First-principles data

When Mg on C's site next to Sn on C's site in C in Fd-3m (charge +2, spin 1, about C3v symmetry, nucleus: C with 3 C at 1.50 to 1.51 Å and 1 Sn at 2.01 Å, with the most spin, mean of 3 alike) is calculated with hybrid DFT (HSE06) (remark: probably depends on the cell's size), the smallest-magnitude principal component of the carbon-13 HFC tensor is 4.96 MHz, the middle principal component of the carbon-13 HFC tensor (ordered by magnitude) is 5.68 MHz, the ¹³C hyperfine tensor eigenvalue with the largest absolute value is 46.4 MHz and the core-polarization correction to the ¹³C Fermi-contact hyperfine coupling is -16.6 MHz.

When Mg_{Si}–Cᵢ in 4H-SiC (4H polytype, charge +1, spin 1/2, on the quasi-cubic site of Si, about Cs symmetry, nucleus: C with 3 C at 1.52 to 1.66 Å and 1 Mg at 1.91 Å, part of the defect and with the most spin) is calculated with hybrid DFT (HSE06), the smallest-magnitude principal component of the carbon-13 HFC tensor is 131 MHz, the middle principal component of the carbon-13 HFC tensor (ordered by magnitude) is 131 MHz, the ¹³C hyperfine tensor eigenvalue with the largest absolute value is 300 MHz and the core-polarization correction to the ¹³C Fermi-contact hyperfine coupling is -65.3 MHz.